{"formula": "Ga3AlP4", "sg": "P-43m, no. 215", "case": "Ru at the Al position (Ru_Al), atomically ordered alloy", "xc": "r²SCAN with HSE06 band edges", "remark": "a charge may not be stable", "lowest stable charge [e]": -2}
{"formula": "antipolar orthorhombic (Pbca) Hf0.5Zr0.5O2 with Sr on 6.25% of the cation sites and compensating vacancies on 3.12% of the O sites", "case": "clamped to the polar phase's (001) plane at -2% biaxial strain, in its own lowest orientation, one quasi-random Hf15Zr15Sr2O62 cell", "xc": "DFT (LDA)", "remark": "not checked against measurements", "computed band gap (counting any defect levels) [eV]": 3.85}
{"formula": "c-Si", "case": "substitutional In dopant complexed with a substitutional C dopant (In_Si–C_Si), charge 0, spin 1/2, about Cs symmetry, nucleus: Si with 3 Si at 2.33 to 2.35 Å and 1 In at 2.56 Å, 4.05 Å from the atom with the most spin", "xc": "PBEsol on HSE06 geometries", "remark": "the cell is far too small for this state; the isotropic part lacks core polarization", "isotropic ²⁹Si hyperfine coupling a [MHz]": 1.79, "axial ²⁹Si hyperfine coupling b (A∥ = a + 2b) [MHz]": -1.48}
{"formula": "amorphous Ga-Zn oxide (Ga:Zn = 5:1)", "case": "Zn atom (bonded to 4 O; 3.72 Å from the defect) at an O vacancy (charge 0; the missing O was bonded to 1 Ga and 2 Zn; nearest metals Ga at 1.5 Å, Zn at 1.6 Å, Zn at 2.5 Å, Ga at 3.2 Å and Ga at 3.5 Å)", "xc": "HSE06 on r²SCAN geometries", "remark": "such values missed their lab check; a learned potential made the glass", "quadrupole coupling C_Q of ⁶⁷Zn [MHz]": -21.1}
{"formula": "the reaction RhCp(CO)* → Rh(Cp)* + CO* on Rh(100)", "xc": "rev-vdW-DF2", "remark": "this method missed its lab check; a ligand is bound by another atom than usual; an adsorbate's ring lies on the surface, and has nearly left its metal", "activation barrier from the adsorbed reactant [eV]": 0.08}
{"formula": "Ge(100)-(2×1) saturated with coadsorbed OH and H (one of each per dimer, OH in a same-side arrangement along the row)", "case": "etch step (*Ge)2(*GeH)Ge(OH) + HBr(g) → (*Ge)2GeBr(OH) + *GeH2 (HBr breaking the Ge-Ge dimer bond), at the Ge initially bonded to O at 1.80 Å and to Ge at 2.44, 2.45 and 2.51 Å, breaking its 2.51 Å bond, 1.28 nm² cell", "xc": "transition-state theory on HSE06-D3(BJ)//r²SCAN+rVV10", "remark": "r2SCAN+rVV10 missed its lab check on barriers; a higher saddle may lie on the way; a proton is already shared or passed in the adsorbed state", "log10 of the rate constant of crossing the barrier in s⁻¹ (from the adsorbed state, 25 °C)": -13.8, "log10 of the rate constant of crossing the barrier in s⁻¹ (from the adsorbed state, 250 °C)": -2.1, "log10 of the rate constant of crossing the barrier in s⁻¹ (from the adsorbed state, 600 °C)": 4.2}
{"formula": "the gas-phase dissociation NbF5(NMe3) → NbF4(NMe3) + F", "xc": "ωB97M-V//ωB97X-D3(BJ)", "remark": "not checked against measurements", "bond dissociation energy at 0 K [eV]": 5.29}
{"formula": "a-SiO2 (1 OH per 6 Si, Si36O75H6 supercell)", "case": "one NO molecule", "xc": "r²SCAN on r²SCAN+rVV10 geometries", "remark": "not checked against measurements; the glass is a bond-switching model; the search can miss sites where the gas takes an electron or reacts; in some cells the top is approximate, as no saddle converged, or what the saddle joins is unconfirmed", "barrier to permeation (highest point of the easiest path through the glass, relative to the free gas, median over 5 cells) [eV]": 0.74, "barrier to diffusion (highest point of the easiest path through the glass, relative to the lowest site, median over 5 cells) [eV]": 0.86}
{"formula": "amorphous In-Ga oxide (In:Ga = 3:1)", "case": "O atom (bonded to 3 In and 1 Ga; 2.91 Å from the defect) (the higher in coupling of 2 such) at an O vacancy holding one H (charge +1; as H on metal; the missing O was bonded to 4 In; nearest metals In at 2.2 Å, In at 2.4 Å, In at 2.6 Å, In at 2.7 Å and Ga at 2.9 Å)", "xc": "DFT (r2SCAN)", "remark": "such values missed their lab check; a learned potential made the glass", "quadrupole coupling C_Q of ¹⁷O [MHz]": 2.92, "field-gradient asymmetry η": 0.68}
{"formula": "luzonite Ga3AlAs4", "sg": "P-43m", "case": "Ca on Al's site, an ordered alloy", "xc": "r²SCAN with HSE06 band edges", "remark": "a further charge may be stable; this method missed its lab check", "highest stable charge [e]": 0.00, "lowest stable charge [e]": -1}
{"formula": "titanium-doped 4H-SiC (P6_3mc) containing 1.3×10²¹ cm⁻³ of substitutional Ti_C (2.78% of that sublattice)", "case": "periodic supercell, dopant charge state q = 0, k site next to 4 Si, undoped r2SCAN cell parameters, site point group Cs, SOC not included", "xc": "LAK on r²SCAN geometries", "remark": "not checked against measurements", "shift of the valence band edge on doping (aligned at the host's cores) [eV]": -0.145, "spectral weight kept by the valence band edge [%]": 83, "share of the valence band edge on Ti [%]": 1.9}
{"formula": "hydroxylated α-Al2O3(0001), with 15.3 bridging OH per nm²", "case": "gain peak (mostly the twist of CH2 bonded to two C; the lower in wavenumber of 2 such) in the infrared difference spectrum (after less before, reacting groups only, field normal to the surface, 20 cm-1 line width) of the step Ru(chd)(CO)3 → Ru(chd)(CO)2* + CO (chd = 1,3-cyclohexadiene), 1.4 nm² cell", "xc": "r²SCAN+rVV10", "remark": "such values missed their lab check in r2SCAN+rVV10; the product may have lower forms", "harmonic wavenumber [cm-1]": 1206}
{"formula": "amorphous SiO2 with 4.1 OH per nm²", "case": "etch step (*O)SiF3 + HCl(g) + NH3(g) → *OH + NH3(g) + SiClF3(g) (HCl breaking the last Si-O back bond, with NH3 as the proton's relay; once the site has reacted with 2 HF), at the Si that starts bonded to F at 1.56, F at 1.57, F at 1.57 and O at 1.60 Å, whose 1.60 Å bond breaks, 1.45 nm² cell", "xc": "HSE06-D3(BJ)//r²SCAN+rVV10", "remark": "not checked against measurements; one patch of a glass that a learned potential made; one site of one small amorphous model; the product is barely a minimum; the surface is metastable, as it has a lower form", "reaction energy (from the separated reactants to the adsorbed products, before desorption) [eV]": -0.42, "desorption energy of both gaseous products [eV]": 0.74}
{"formula": "the gas-phase protolysis W(CH3O)F5 + CH3OH → W(CH3O)2F4 + HF", "xc": "PBE0-D3(BJ)//ωB97X-D3(BJ)", "remark": "the same calculation in ωB97M-V missed its lab check on activation energies", "activation enthalpy at 298 K (from separated reactants, singlet path) [kJ/mol]": 51.2}
{"formula": "ZrSiO4", "sg": "I41/amd", "case": "F on O's site, charge 0, spin 1/2, about Cs symmetry, nucleus: Zr with 7 O at 2.06 to 2.28 Å and 1 F at 2.28 Å, 3.91 Å from the atom with the most spin", "xc": "hybrid DFT (HSE06)", "remark": "hardly checked against measurements for such a metal; this charge is never the stable one; the orbital term is left out, and may be large; the isotropic part lacks core polarization", "axial ⁹¹Zr hyperfine coupling b (A∥ = a + 2b) [MHz]": 1.24}
{"formula": "surface dissociation step CH3CH(CH3)NC(CH)NCH(CH3)CH3* + * → CH3CH(CH3)NC(C)NCH(CH3)CH3* + H* on Co/Si-terminated CoSi2(110)", "xc": "rev-vdW-DF2", "C-H distance in the transition state (breaking bond) [Å]": 1.72, "magnitude of the transition state's imaginary frequency (rigid slab) [cm-1]": 703, "net Bader charge on the adsorbate in the transition state [e]": -2.44, "zero-point correction to the forward barrier [eV]": -0.10}
{"formula": "ZrN", "sg": "Fm-3m, no. 225", "case": "interstitial Ar (Ar_i), ground-state configuration, Ar kicks out N and occupies its site, 4 N + 6 Zr neighbours, host N off lattice sites, μ_Ar from Ar(g)", "xc": "r²SCAN+rVV10 on rescaled r²SCAN geometries", "remark": "not checked against measurements; the small cell strains the interstitial, raising its energy", "solution energy (without zero-point energy) [eV]": 12.51, "solution energy (with zero-point energy from r2SCAN) [eV]": 12.56}
{"formula": "reaction AlH3(N(CH3)3)* → AlH3* + N(CH3)3* on Mo(110) carrying 5.3 preadsorbed Br per nm²", "case": "lateral cell area: 1.12 nm²", "xc": "optB88-vdW//rev-vdW-DF2", "remark": "the same calculation in rev-vdW-DF2 missed its lab check on clean surfaces' barriers; the layer rearranges into a higher form than its reference, and a lower one may exist; only an estimate, as no saddle converged", "energy of the transition state relative to the gas-phase reactant [eV]": -1.01}
{"formula": "surface reaction AlI3(ads) → AlI2(ads) + I(ads) on Al/Co-terminated CoAl(110) initially covered with CH2CHCH2 at 3.3 per nm²", "case": "lateral cell area: 0.91 nm²", "xc": "harmonic transition-state theory on r²SCAN+rVV10//rev-vdW-DF2", "remark": "the same calculation in rev-vdW-DF2 missed its lab check on clean surfaces' barriers; the barrier may be too high, as the path starts above the reactants' lowest state; the saddle has no imaginary mode on a rigid slab; the slab's lower magnetic state isn't used; may be too fast, as any rise to the separated fragments isn't counted", "log10 of the forward rate constant in s⁻¹ (200 °C)": -1.6, "log10 of the forward rate constant in s⁻¹ (300 °C)": 0.7, "log10 of the forward rate constant in s⁻¹ (400 °C)": 2.4, "log10 of the reaction probability per collision from the gas (300 °C, if the layer doesn't block it)": 0.0}
{"formula": "RhSi", "sg": "Pnma, no. 62", "case": "vacancy-mediated Fe diffusion, Rh sublattice, paired with V_Rh, lattice parameters b < a < c", "xc": "DFT (r2SCAN)", "remark": "not checked against measurements", "solute-vacancy binding energy (positive if they attract) [eV]": 0.20}
{"formula": "reaction Ta(NH2)(Cp)* → TaCp(NH)* + H* on N-terminated ε-TaN(10-11)", "xc": "rev-vdW-DF2", "remark": "this method missed its lab check; the barrier may be too low, as DFT didn't follow the whole path", "activation barrier from the adsorbed reactant [eV]": 0.45}
{"formula": "CH3OH* dissociation into CH3* and OH* on Ru(0001) with 2.0 preadsorbed CH2CHCHCH2 per nm²", "case": "lateral cell area: 1.02 nm²", "xc": "RPBE//rev-vdW-DF2", "remark": "a structure isn't fully relaxed; a lower path, on which other bonds change too, may exist; the reactant is unbound in this method, so this means little", "activation barrier from the adsorbed reactant [eV]": 1.22}
{"formula": "the gas-phase ligand exchange Sc(Me-amd)Cp2 + AlCl3 → Sc(Me-amd)CpCl + AlCpCl2", "case": "Me-amd: N,N'-dimethylacetamidinate", "xc": "ωB97X-D3(BJ)", "reaction entropy at 298 K and 1 bar [J/(mol K)]": 32.8, "zero-point contribution to the reaction enthalpy [kJ/mol]": 0.3}
{"formula": "GaN(0001) surface with hydrogen adatoms", "case": "reaction GeH4(g) + H* → GeH3* + H2(g) (exchange with a surface group; the molecule's H atom bonds to the surface group's H atom, and the rest of the molecule stays on the surface) at a surface Ga atom, 3/4 ML H, 1.05 nm² supercell", "xc": "transition-state theory on HSE06-D3(BJ)//r²SCAN+rVV10", "remark": "not checked against measurements", "log10 of the rate of crossing the barrier in s⁻¹ (from the gas at 1 Torr, per free site, 700 °C)": 1.6, "log10 of the rate of crossing the barrier in s⁻¹ (from the gas at 1 Torr, per free site, 900 °C)": 1.9, "log10 of the rate of crossing the barrier in s⁻¹ (from the gas at 1 Torr, per free site, 1100 °C)": 2.2, "log10 of the rate constant of crossing the barrier in s⁻¹ (from the adsorbed state, 700 °C)": 6.8, "log10 of the rate constant of crossing the barrier in s⁻¹ (from the adsorbed state, 900 °C)": 7.7, "log10 of the rate constant of crossing the barrier in s⁻¹ (from the adsorbed state, 1100 °C)": 8.3}